Calculated properties

| formula | symmetry | case | theory | volume [A^3/atom] |
|---|---|---|---|---|
| Sr2Ni2Ru2Si3Ge | C2 | +1.5% biaxial strain in the (001) plane | PBEsol | 17.5 |